Calculated properties

Compound; Space group; Method; Volume per atom [Å³/atom]
FeTaB; #189; GGA-PBE; 11
Ge2SiO6; #8; r²SCAN+rVV10; 11